Q: What does LAK on r2SCAN geometries give for an O atom (bonded to 2 Ga and 1 Zn; 3.97 Å from the defect) at interstitial H (charge +1; as a hydroxyl; nearest metals Ga at 2.3 Å, Zn at 2.4 Å, Zn at 2.7 Å, Zn at 2.7 Å and Ga at 3.2 Å) in amorphous In-Ga-Zn oxide (In:Ga:Zn = 1:3:2) (remark: such values missed their lab check; a learned potential made the glass)?
A: The ¹⁷O quadrupole coupling constant (C_Q) is 4.22 MHz.

Task: estimate the HSE06 on r2SCAN geometries result for an O atom (bonded to 3 In and 1 Ga at 1.83 to 2.61 Å) in amorphous In-Ga-Zn oxide (In:Ga:Zn = 2:2:1) (defect-free, quenched sample 4) (remark: such values missed their lab check; a learned potential made the glass; the sign means little, as η is near 1).
Answer: ¹⁷O quadrupole coupling constant (C_Q) -2.84 MHz

Task: estimate the LAK on r2SCAN geometries result for an O atom (bonded to 3 In and 1 Zn; 2.64 Å from the defect) at an O vacancy (charge 0; the missing O was bonded to 1 In, 1 Ga and 1 Zn; nearest metals Ga at 1.5 Å, Zn at 1.7 Å, In at 2.1 Å, Ga at 2.8 Å and Ga at 3.3 Å) in reduced-density amorphous InGaZnO$_4$ (ρ = 5.53 g cm⁻³) (remark: such values missed their lab check; a learned potential made the glass).
Answer: ¹⁷O quadrupole coupling constant (C_Q) 3.32 MHz

Task: estimate the r2SCAN meta-GGA result for an O atom (bonded to 4 In at 2.15 to 2.45 Å) in amorphous oxide with a metal composition of In:Ga:Zn = 2:1:1 (quenched, defect-free, sample ID 4) (remark: such values missed their lab check; a learned potential made the glass).
Answer: ¹⁷O quadrupole coupling constant (C_Q) 2.72 MHz and η (EFG) 0.58

Q: What does LAK on r2SCAN geometries give for an O atom (bonded to 2 In and 1 Ga at 1.85 to 2.12 Å) in In-Ga-O in the amorphous phase (In:Ga at. ratio 2:1) (quenched, defect-free, sample ID 1) (remark: such values missed their lab check; a learned potential made the glass)?
A: The ¹⁷O quadrupole coupling constant (C_Q) is 4.67 MHz.

Task: estimate the HSE06 on r2SCAN geometries result for an O atom (bonded to 1 Ga and 3 Zn; 2.70 Å from the defect) at an O vacancy (charge 0; the missing O was bonded to 1 In and 2 Ga; nearest metals Ga at 1.6 Å, Ga at 1.6 Å, In at 2.7 Å, Ga at 3.2 Å and Zn at 3.3 Å) in amorphous oxide with a metal composition of In:Ga:Zn = 2:1:2 (remark: such values missed their lab check; a learned potential made the glass; the sign means little, as η is near 1).
Answer: ¹⁷O quadrupole coupling constant (C_Q) -1.80 MHz

Task: estimate the LAK on r2SCAN geometries result for an O atom (bonded to 4 In at 2.15 to 2.23 Å) in amorphous In$_2$O$_3$ (a-In$_2$O$_3$) (quenched, defect-free, sample ID 4) (remark: such values missed their lab check; a learned potential made the glass).
Answer: ¹⁷O quadrupole coupling constant (C_Q) -2.67 MHz

Task: estimate the LAK on r2SCAN geometries result for an O atom (bonded to 3 Ga; 3.25 Å from the defect) at an O vacancy (charge +2; the missing O was bonded to 1 Ga and 3 Zn; nearest metals Zn at 2.2 Å, Ga at 2.5 Å, Zn at 2.6 Å, Zn at 2.7 Å and Zn at 3.4 Å) in amorphous In-Ga-Zn oxide (In:Ga:Zn = 1:3:6) (remark: such values missed their lab check; a learned potential made the glass; the sign means little, as η is near 1).
Answer: ¹⁷O quadrupole coupling constant (C_Q) 5.36 MHz

Q: What does r2SCAN meta-GGA give for an O atom (bonded to 3 In; 1.87 Å from the defect) at interstitial H (charge +1; as a hydroxyl; nearest metals In at 2.5 Å, Ga at 2.6 Å, In at 2.7 Å, In at 2.7 Å and In at 2.8 Å) in amorphous oxide with a metal composition of In:Ga:Zn = 3:1:1 (remark: such values missed their lab check; a learned potential made the glass)?
A: The ¹⁷O quadrupole coupling constant (C_Q) is 4.95 MHz and the η (EFG) is 0.59.

Q: What does r2SCAN meta-GGA give for an O atom (bonded to 4 In; 3.19 Å from the defect) at an O vacancy (charge +2; the missing O was bonded to 4 In; nearest metals In at 2.1 Å, In at 2.2 Å, In at 2.5 Å, In at 2.7 Å and Ga at 3.7 Å) in amorphous In-Ga oxide (In:Ga = 1:1) (remark: such values missed their lab check; a learned potential made the glass)?
A: The ¹⁷O quadrupole coupling constant (C_Q) is 3.83 MHz and the η (EFG) is 0.51.

Q: What does r2SCAN meta-GGA give for an O atom (bonded to 1 Ga and 3 Zn at 1.91 to 2.02 Å) in amorphous oxide with a metal composition of In:Ga:Zn = 3:1:2 (quenched, defect-free, sample ID 1) (remark: such values missed their lab check; a learned potential made the glass)?
A: The ¹⁷O quadrupole coupling constant (C_Q) is -1.96 MHz and the η (EFG) is 0.64.

Q: What does HSE06 on r2SCAN geometries give for an O atom (bonded to 2 In, 1 Ga and 1 Zn at 1.91 to 2.18 Å) in amorphous oxide with a metal composition of In:Ga:Zn = 3:2:1 (quenched, defect-free, sample ID 2) (remark: such values missed their lab check; a learned potential made the glass)?
A: The ¹⁷O quadrupole coupling constant (C_Q) is -2.34 MHz.

Task: estimate the r2SCAN meta-GGA result for an O atom (bonded to 3 In and 1 Zn; 2.75 Å from the defect) at an O vacancy (charge +2; the missing O was bonded to 2 In and 1 Ga; nearest metals In at 2.0 Å, In at 2.2 Å, Ga at 2.3 Å, In at 3.6 Å and Zn at 3.8 Å) in amorphous oxide with a metal composition of In:Ga:Zn = 10:1:1 (remark: such values missed their lab check; a learned potential made the glass; includes a lasting rearrangement of the glass).
Answer: ¹⁷O quadrupole coupling constant (C_Q) 1.24 MHz and η (EFG) 0.74

Q: What does r2SCAN meta-GGA give for an O atom (bonded to 1 In and 2 Ga at 1.79 to 2.16 Å) in In-Ga-O in the amorphous phase (In:Ga at. ratio 1:5) (quenched, defect-free, sample ID 1) (remark: such values missed their lab check; a learned potential made the glass)?
A: The ¹⁷O quadrupole coupling constant (C_Q) is 5.18 MHz and the η (EFG) is 0.28.

Task: estimate the r2SCAN meta-GGA result for an O atom (neighbours Ga at 1.88 Å (which has 4 O), Ga at 1.89 Å (4 O), In at 2.27 Å (5 O); 2.92 Å from the defect) at an O vacancy holding one H (charge +1; as H on metal; the missing O was bonded to 2 In and 1 Ga; nearest metals Ga at 1.9 Å, In at 2.2 Å, In at 2.4 Å, Ga at 3.0 Å and Ga at 3.4 Å) in In-Ga-O in the amorphous phase (In:Ga at. ratio 1:2) (remark: such values missed their lab check; a learned potential made the glass).
Answer: ¹⁷O quadrupole coupling constant (C_Q) 6.72 MHz and η (EFG) 0.26

Q: What does r2SCAN meta-GGA give for an O atom (bonded to 2 In and 1 Zn; 3.71 Å from the defect) at an O vacancy (charge +2; the missing O was bonded to 3 In; nearest metals In at 2.1 Å, In at 2.6 Å, In at 3.4 Å, In at 3.5 Å and In at 3.5 Å) in amorphous In-Zn oxide (In:Zn = 2:1) (remark: such values missed their lab check; a learned potential made the glass)?
A: The ¹⁷O quadrupole coupling constant (C_Q) is 4.85 MHz and the η (EFG) is 0.55.

Q: What does LAK on r2SCAN geometries give for an O atom (bonded to 3 In; 3.44 Å from the defect) at interstitial H (charge +1; as a hydroxyl; nearest metals In at 2.6 Å, In at 2.7 Å, In at 2.8 Å, In at 2.9 Å and In at 3.0 Å) in amorphous In-Ga oxide (In:Ga = 3:1) (remark: such values missed their lab check; a learned potential made the glass; includes a lasting rearrangement of the glass)?
A: The ¹⁷O quadrupole coupling constant (C_Q) is 3.39 MHz.

Q: What does HSE06 on r2SCAN geometries give for an O atom (bonded to 3 In and 1 Zn; 3.21 Å from the defect) at an O vacancy (charge +2; the missing O was bonded to 1 In, 1 Ga and 1 Zn; nearest metals In at 2.2 Å, Zn at 2.3 Å, Ga at 2.8 Å, Zn at 3.1 Å and Zn at 3.4 Å) in amorphous oxide with a metal composition of In:Ga:Zn = 1:1:4 (remark: such values missed their lab check; a learned potential made the glass)?
A: The ¹⁷O quadrupole coupling constant (C_Q) is 1.72 MHz.

Task: estimate the r2SCAN meta-GGA result for an O atom (bonded to 4 In at 2.12 to 2.31 Å) in amorphous oxide with a metal composition of In:Ga:Zn = 4:1:1 (quenched, defect-free, sample ID 1) (remark: such values missed their lab check; a learned potential made the glass).
Answer: ¹⁷O quadrupole coupling constant (C_Q) 2.76 MHz and η (EFG) 0.52

Task: estimate the r2SCAN meta-GGA result for an O atom (bonded to 2 In and 1 Zn at 1.98 to 2.12 Å) in amorphous oxide with a metal composition of In:Ga:Zn = 5:1:3 (quenched, defect-free, sample ID 4) (remark: such values missed their lab check; a learned potential made the glass).
Answer: ¹⁷O quadrupole coupling constant (C_Q) 5.64 MHz and η (EFG) 0.73

Task: estimate the HSE06 on r2SCAN geometries result for an O atom (bonded to 3 Ga; to 1 In and 2 Ga without the defect; 1.75 Å from the defect) at an O vacancy (charge +2; the missing O was bonded to 1 In and 2 Ga; nearest metals Ga at 1.7 Å, Ga at 2.1 Å, In at 2.8 Å, Zn at 3.0 Å and Ga at 3.4 Å) in amorphous oxide with a metal composition of In:Ga:Zn = 1:4:1 (remark: such values missed their lab check; a learned potential made the glass).
Answer: ¹⁷O quadrupole coupling constant (C_Q) 5.17 MHz

Task: estimate the HSE06 on r2SCAN geometries result for an O atom (bonded to 2 Ga and 1 Zn; 2.88 Å from the defect) at an O vacancy holding one H (charge +1; as H on metal; the missing O was bonded to 2 Ga and 2 Zn; nearest metals Ga at 1.8 Å, Zn at 2.1 Å, Ga at 2.4 Å, Zn at 2.6 Å and Ga at 3.4 Å) in Ga-Zn-O in the amorphous phase (Ga:Zn at. ratio 2:1) (remark: such values missed their lab check; a learned potential made the glass).
Answer: ¹⁷O quadrupole coupling constant (C_Q) 6.05 MHz

Task: estimate the LAK on r2SCAN geometries result for an O atom (bonded to 1 Ga and 3 Zn at 1.88 to 2.05 Å) in Ga-Zn-O in the amorphous phase (Ga:Zn at. ratio 1:2) (quenched, defect-free, sample ID 2) (remark: such values missed their lab check; a learned potential made the glass; the sign means little, as η is near 1).
Answer: ¹⁷O quadrupole coupling constant (C_Q) 2.25 MHz

Task: estimate the LAK on r2SCAN geometries result for an O atom (bonded to 2 In and 1 Ga at 2.03 to 2.16 Å) in amorphous oxide with a metal composition of In:Ga:Zn = 4:2:3 (quenched, defect-free, sample ID 2) (remark: such values missed their lab check; a learned potential made the glass).
Answer: ¹⁷O quadrupole coupling constant (C_Q) 3.91 MHz